{"compound": "tetragonal Bi8Ni8SI", "space_group": "P4, tetragonal", "system": "r2SCAN structure", "method": "r2SCAN with spin–orbit coupling + Boltzmann transport with a constant mean free path", "remark": "not checked against measurements", "three-axis average of the transverse orbital MR at a field-mean free path product of 100 T nm [%]": 2.1, "three-axis average of the transverse orbital MR at a field-mean free path product of 1000 T nm [%]": 69, "orbital Δρ/ρ (B ∥ I, three-axis average, Bℓ = 100 T nm) [%]": 0.78, "orbital Δρ/ρ (B ∥ I, three-axis average, Bℓ = 1000 T nm) [%]": 16}
{"compound": "aqueous species FeCl2(H2O)4⁺", "system": "octahedral, sextet", "method": "B3LYP-D4/C-PCM with no outer waters", "iron–chlorine bond length [Å]": 2.260, "r_min(Fe–O_water) [Å]": 2.112, "greatest iron–oxygen bond length to an aqua ligand [Å]": 2.171}
{"compound": "bare Si0.5Ge0.5(100), with buckled dimers (p(2×2))", "system": "methylsilane adsorbed, 1.22 nm² cell, gas at 10 Pa", "method": "transition-state theory on rev-vdW-DF2//r2SCAN+rVV10", "remark": "not checked against measurements; one random arrangement of the alloy", "log10 of the equilibrium fractional coverage of the molecular (non-dissociated) precursor state at 250 °C, ignoring its reactions": -7.2}
{"compound": "anatase titanium dioxide", "space_group": "I4_1/amd, tetragonal", "system": "iron-for-titanium substitution", "method": "r2SCAN with HSE06 band edges", "remark": "a charge may not be stable; this method missed its lab check on levels", "zero-phonon transition energy for electron capture by the q = 0 defect [eV]": 2.09, "E_rel (e⁻ capture at q = 0) [eV]": 1.06, "average phonon energy for electron capture in charge state 0 [meV]": 74, "S (Huang–Rhys, lower bound) for e⁻ capture at q = 0": 14.4, "classical barrier height Eb for radiationless electron capture at defect charge 0 [eV]": 0.25, "photoluminescence linewidth at 300 K for recombination of a conduction-band electron with the defect in charge state 0 [eV]": 0.70}